Computed values

ZrSi2 (zirconium silicide) (Cmcm, No. 63), Y diffusion by exchange with a vacancy, replacing Zr, paired with a vacancy on the Zr sublattice, axis lengths c < a < b, element-rich limits from the pure elements or spontaneous vacancy formation, ignoring other compounds
functional: RPBE on r2SCAN geometries
remark: the same calculation in r2SCAN missed its lab check; diffusion in real samples may be far faster
Zr-rich activation energy for diffusion via equilibrium vacancies: 7.83 eV
Si-rich activation energy for diffusion via equilibrium vacancies: 6.17 eV

TaN (P-62m), Cd migration by the vacancy mechanism, on Ta's site, paired with a vacancy of Ta, rich limits set by the pure elements or spontaneous vacancies, ignoring other compounds
functional: optB86b-vdW on r2SCAN geometries
remark: the same calculation in r2SCAN missed its lab check; may not be converged with the cell's size; diffusion in real samples may be far faster
Ta-rich activation energy for diffusion via equilibrium vacancies: 7.32 eV
N-rich activation energy for diffusion via equilibrium vacancies: 4.64 eV

OsAl intermetallic (Pm-3m, No. 221), Pt diffusion by exchange with a vacancy, at an Os lattice site with a paired Os vacancy, rich limits bounded by the pure elements or by spontaneously forming vacancies, no competing compounds included
functional: optB86b-vdW on r2SCAN geometries
remark: the same calculation in r2SCAN missed its lab check; an upper bound; diffusion in real samples may be far faster
Os-rich activation energy for diffusion via equilibrium vacancies: 4.17 eV
Al-rich activation energy for diffusion via equilibrium vacancies: 3.44 eV

WC (tungsten carbide) (P-6m2, No. 187), Au diffusion by exchange with a vacancy, at a C lattice site with a paired C vacancy, rich limits bounded by the pure elements or by spontaneously forming vacancies, no competing compounds included
functional: optB86b-vdW on r2SCAN geometries
remark: the same calculation in r2SCAN missed its lab check; an upper bound; diffusion in real samples may be far faster
W-rich activation energy for diffusion via equilibrium vacancies: 5.19 eV
C-rich activation energy for diffusion via equilibrium vacancies: 5.68 eV

W (Pm-3n, No. 223), Mn diffusion by exchange with a vacancy, substitutional on the W site, paired with V_W
functional: r2SCAN
remark: this method missed its lab check on differences between solutes
Q with thermal equilibrium vacancies: 6.69 eV
activation energy of diffusion at a fixed vacancy concentration: 2.93 eV

NbN (niobium nitride) (P-6m2, No. 187), Cd diffusion by exchange with a vacancy, at a Nb lattice site with a paired Nb vacancy, rich limits bounded by the pure elements or by spontaneously forming vacancies, no competing compounds included
functional: r2SCAN
remark: this method missed its lab check; diffusion in real samples may be far faster
Nb-rich activation energy for diffusion via equilibrium vacancies: 6.18 eV
N-rich activation energy for diffusion via equilibrium vacancies: 3.52 eV

PtAl2 intermetallic (Fm-3m, No. 225), Sb diffusion by exchange with a vacancy, at an Al lattice site with a paired Al vacancy, rich limits bounded by the pure elements or by spontaneously forming vacancies, no competing compounds included
functional: RPBE on r2SCAN geometries
remark: the same calculation in r2SCAN missed its lab check; diffusion in real samples may be far faster
Pt-rich activation energy for diffusion via equilibrium vacancies: 1.68 eV
Al-rich activation energy for diffusion via equilibrium vacancies: 3.00 eV

TaSi2 (tantalum silicide) (P6_222, No. 180), Cd diffusion by exchange with a vacancy, at a Si lattice site with a paired Si vacancy, rich limits bounded by the pure elements or by spontaneously forming vacancies, no competing compounds included
functional: r2SCAN
remark: this method missed its lab check; diffusion in real samples may be far faster
Ta-rich activation energy for diffusion via equilibrium vacancies: 2.11 eV
Si-rich activation energy for diffusion via equilibrium vacancies: 2.80 eV

RhSi (rhodium silicide) (Pnma, No. 62), Ca diffusion by exchange with a vacancy, at a Si lattice site with a paired Si vacancy, cell axes ordered b < a < c, rich limits bounded by the pure elements or by spontaneously forming vacancies, no competing compounds included
functional: r2SCAN
remark: this method missed its lab check; an upper bound; diffusion in real samples may be far faster
Rh-rich activation energy for diffusion via equilibrium vacancies: 2.09 eV
Si-rich activation energy for diffusion via equilibrium vacancies: 3.78 eV

RhAl (Pm-3m), Mn migration by the vacancy mechanism, on Al's site, paired with a vacancy of Al, rich limits set by the pure elements or spontaneous vacancies, ignoring other compounds
functional: r2SCAN
remark: this method missed its lab check; diffusion in real samples may be far faster
Rh-rich activation energy for diffusion via equilibrium vacancies: 2.68 eV
Al-rich activation energy for diffusion via equilibrium vacancies: 4.46 eV

Nb (Im-3m, No. 229), Ag diffusion by exchange with a vacancy, substitutional on the Nb site, paired with V_Nb
functional: RPBE on r2SCAN geometries
remark: the same calculation in r2SCAN missed its lab check on differences between solutes
Q with thermal equilibrium vacancies: 3.19 eV
activation energy of diffusion at a fixed vacancy concentration: 0.58 eV

HfN (Fm-3m), Bi migration by the vacancy mechanism, on Hf's site, paired with a vacancy of Hf, rich limits set by the pure elements or spontaneous vacancies, ignoring other compounds
functional: r2SCAN
remark: this method missed its lab check; diffusion in real samples may be far faster
Hf-rich activation energy for diffusion via equilibrium vacancies: 4.90 eV
N-rich activation energy for diffusion via equilibrium vacancies: 4.02 eV